formula	space group	case	method	remark	result
gaseous XeF3	-	name: xenon trifluoride	CCSD(T)//ωB97X-D3(BJ)	not checked against measurements	vertical ionization energy 12.02 eV; adiabatic ionization energy 10.50 eV; vertical EA 3.85 eV; adiabatic electron affinity 4.27 eV; anion vertical detachment energy 4.56 eV
HfZrO4	Pc	substitutional F impurity at the O site paired with the H interstitial, polar orthorhombic phase, Hf and Zr in alternate (001) planes, charge -1, spin 1/2, on the O site with 1 Hf and 2 Zr at a mean 2.11 Å, about C1 symmetry, nucleus: Zr with 6 O at 2.12 to 2.48 Å, 1 F at 2.15 Å and 1 H at 2.16 Å, with the most spin	r2SCAN on HSE06 geometries	hardly checked against measurements for such a metal; this charge is never the stable one; the orbital term is left out, and may be large; the isotropic part lacks core polarization; in a test radical the isotropic part was over 25% off the all-electron value	b(⁹¹Zr) (axial hf coupling, A∥ = a + 2b) -10.4 MHz
Ge(100)-(2×1), with one H on each dimer atom	-	inhibitor layer of (dimethylamino)trimethylsilane (bound by SiMe3(NMe2) + H* → SiC3H9* + C2H7N), 1.28 nm² cell	HSE06-D3(BJ)//r2SCAN+rVV10	r2SCAN+rVV10 missed its lab check on layers' densities and losses; the full layer is unfavourable at 200 °C and 100 Pa; this layer may not form	saturation density of molecules, until sites are exhausted or further molecules bind over 0.5 eV more weakly than the first 2.3 molecules per nm²
gas-phase reaction cyclo[CH(CH3)CH2CH2CH2CH2CH2] → cyclo[CH2CH2CH2CH2CH2CH] + CH3	-	-	r2SCAN-D4//PBE0-D3(BJ)	-	ΔH_rxn at 298 K 333.4 kJ mol⁻¹
intermediate in the gas-phase ligand metathesis TiCl4 + AlH3 → TiHCl3 + AlH2Cl	-	spin multiplicity 1, containing both the breaking and the forming bonds	PW6B95-D3(BJ)//ωB97X-D3(BJ)	not checked against measurements	H_rel (298 K, separated reactants as zero) -79.8 kJ mol⁻¹
H out-diffusion at the stepped Mo(321) surface	-	14.4 H/nm² adlayer (8 per cell), initial state: weakest-bound atom at its most stable site up to 2.15 Å deep, final state: at its most stable surface site, others adsorbed throughout	BEEF-vdW on rescaled rev-vdW-DF2 geometries	not checked against measurements	overall ΔE‡ (no ZPE correction) 0.00 eV
gaseous Ag(NH3)	-	name: amminesilver	ωB97X-D3(BJ)	-	ZPVE 0.994 eV; lowest harmonic vibrational frequency 178 cm-1; highest harmonic frequency 3634 cm-1
*Hf(NH)I2 → *HfNI2 + *H on the Hf/N-terminated HfN(100) facet	-	-	RPBE//rev-vdW-DF2	the program warned about an electronic state; the barrier may be too low, as DFT didn't follow the whole path	activation energy from the adsorbed reactant 1.01 eV
Al4Ca	I4/mmm	randomly distributed substitutional Ca on Al sites, defect-to-lattice-site ratio 6.0:100, corresponding to 8% of the aluminum positions	r2SCAN on PBEsol geometries	the lattice partly rebuilt itself on relaxing	rough proportion of the projected density of states (PDOS) at the Fermi energy due to calcium 40 %; rough proportion of the projected density of states (PDOS) at the Fermi energy due to aluminum 60 %
beta-Si3N4	-	As interstitial, defect charge +2, spin moment 1 μB, 1×10²⁰ defects per cm³, phonon-electron scattering not included	r2SCAN + T-matrix and Boltzmann transport	this method missed its lab check on dopants that give free carriers; the defect's scattering is probably a little low; leaves out scattering by the defect's spin or reorientation; this method makes the pure crystal's conductivity far too high; rough, as an atom is too loosely held to be harmonic	mean defect scattering rate of 2 THz phonons 2.4 ns⁻¹; mean defect scattering rate of 3 THz phonons 180 ns⁻¹; mean defect scattering rate of 4 THz phonons 7.6 ns⁻¹; mean defect scattering rate of 6 THz phonons 34 ns⁻¹; mean defect scattering rate of 8 THz phonons 66 ns⁻¹; mean defect scattering rate of 12 THz phonons 80 ns⁻¹
the aqueous cleavage of the Ga-N bond of Ga(OH)2(H2O)-NH2 (a cluster model of GaN) by OH⁻	-	3 further explicit waters, etchant at 1 mol/L, hydrolysis	r2SCAN-D4/SMD//B3LYP-D4	this method missed its lab check; the change with temperature is unreliable; the metal has fewer neighbors than in many solids, so may react far more easily than its film; the metal may hold too few waters; ωB97M-V's barriers on metals are below measured ones	log₁₀(k_TST/s⁻¹) per bond (80 °C, [etchant] = 1 M) 11.6
freestanding (001)-oriented antipolar Pbca HfO2 thin film with a thickness of 6 cation layers	-	hkl in the 10.0 × 5.2 × 5.0 Å cell setting, O → 2 F substitution at a coverage of 2 per 52 Å² on each surface	r2SCAN on r2SCAN+rVV10 geometries	not checked against measurements	surface energy σ (mean of both faces, relative to the crystal and free HF and H2O at 0 K) 0.3 J m-2; relative energy (references: monoclinic P21/c bulk, free HF and free H2O, 0 K) 113.4 meV per cation; parent bulk phase energy with the monoclinic (P21/c) bulk set to zero 44.1 meV per cation; oxygen-to-fluorine substitution energy of the bare film per O replaced by 2 F (reactant HF, byproduct H2O, negative if favorable) -2.710 eV; magnitude of the vacuum potential step across the slab 0.00 eV
gas-phase electron-impact dissociative ionization TiCl(NH3) + e⁻ → Cl⁺ + Ti(NH3) + 2e⁻	-	-	r2SCAN-D4//ωB97X-D3(BJ)	not checked against measurements; a ground state's spin is unsure	thermochemical onset at 0 K 18.35 eV
wurtzite ZnO	P63mc	substitutional Sn impurity at the Zn site paired with a Zn-site vacancy, charge +1, spin 1/2, about C1 symmetry, nucleus: O with 3 Zn at 2.00 to 2.01 Å, with the most spin	HSE06	-	atomic p spin population ρp (PAW sphere) 0.686 electrons
CH3NC(CH3)O* + O* -> CH3C(O)NCH2* + OH* on Ir (111)	-	-	optB88-vdW//rev-vdW-DF2	not checked against measurements	energy change of the surface reaction, each species adsorbed on its own 0.27 eV
α-quartz SiO2(10-10) with 7.6 vicinal silanols per nm²	-	recoil ejection of OH from the surface, T = 0 K, supercell area 1.31 nm², outward normal recoil of the whole OH species, with its O atom 0.01 Å deeper than the topmost atom and 1 O–Si bond to the surface	r2SCAN molecular dynamics	not checked against measurements	residual outward E_trans of escaped OH (est., E_recoil = 7.778 eV) 0.35 eV; residual outward E_trans of escaped OH (est., E_recoil = 9.24 eV) 2.00 eV